Calculations on SrYPt2P2 [P-3m1] with PBEsol yield a density of states within about 0.4 eV of the Fermi level of 0.348 states/eV per atom.
Calculations on the neutral V_Ag defect (13-fold site) in Ag2Sn [P-62m] (27-atom supercell) with vdW-DF2 yield a density of states within about 0.4 eV of the Fermi level of 0.327 states/eV per atom.
With PBEsol, we obtain for the neutral V_Pt defect (5-fold site) in Sr2Pt3InGe4 [P-4m2] (30-atom supercell) a density of states within about 0.4 eV of the Fermi level of 0.423 states/eV per atom.
With r2SCAN+SOC, we obtain for the Ir_Ga defect in V2GaC MAX phase (doped with 25% iridium) a density of states within about 0.4 eV of the Fermi level of 0.533 states/eV per atom.
Calculations on the Li_Mn defect in Mn2Fe9Pt [P2/m] (1 out of 6) with r2SCAN (remark: doubtful: the cell isn't fully relaxed) yield a density of states within about 0.4 eV of the Fermi level of 0.665 states/eV per atom, a spin polarisation near the Fermi level of -56.75 %, a net spin moment of the cell of 92.59 μB and a largest spin moment on one atom of 3.453 μB.
With PBEsol, we obtain for the Fe_Cu defect in TiCu2Al [P63/mmc] (1 out of 16) (remark: doubtful: the average over energy may be far from the value at the Fermi level itself, and can even change the other way) a density of states within about 0.4 eV of the Fermi level of 0.493 states/eV per atom.
With HSE06, we obtain for the neutral Sb_Bi defect in PtBiSb [P213] (24-atom supercell) a density of states within about 0.4 eV of the Fermi level of 0.185 states/eV per atom.
Calculations on Hf4SnC2Bi [P-6m2] with HISS (remark: doubtful) yield a density of states within about 0.4 eV of the Fermi level of 0.309 states/eV per atom.
With HSE06, we obtain for Y3Ni2AuIn3 [P31m] a density of states within about 0.4 eV of the Fermi level of 0.451 states/eV per atom.
Calculations on Ca2Zn3Al [P63/mmc] with LDA yield a density of states within about 0.4 eV of the Fermi level of 0.412 states/eV per atom.
Calculations on the Al_Sn defect in Au8Sn [I4/mmm] (1 out of 8) with r2SCAN yield a density of states within about 0.4 eV of the Fermi level of 0.304 states/eV per atom.
Calculations on platinum monoboride [Fmmm] with HSE06 yield a density of states within about 0.4 eV of the Fermi level of 0.083 states/eV per atom.
Calculations on the neutral Y_In defect in Y3NiIn3Si2 [P31m] (27-atom supercell) with HSE06 yield a density of states within about 0.4 eV of the Fermi level of 0.377 states/eV per atom.
Calculations on Si substituting for In in PdIn [Pm-3m] (1 in 16) with HSE06 yield a density of states within about 0.4 eV of the Fermi level of 0.281 states/eV per atom.
Calculations on the N_O defect (next to 4 Lu) in Lu2Ir2O7 [Fd-3m] (1 out of 28) with vdW-DF yield a density of states within about 0.4 eV of the Fermi level of 0.463 states/eV per atom.
With r2SCAN+rVV10, we obtain for the neutral V_Ta defect in TaWCr4 [F-43m] (24-atom supercell) a density of states within about 0.4 eV of the Fermi level of 0.846 states/eV per atom.